First-principles data

Formula & Space group & System & Functional & Remark & Surface energy γ [J/m²] \\
\hline
HfTiGeSi$_3$ & No. 5 & (100) facet, 8.6 Å thick film & RPBE & doubtful: it includes the strain energy of another functional's geometry & 1.4 \\
IrCo2 & P-3m1 & (11-20) surface, 6.6 Å film & DFT (PBE) & - & 2.4 \\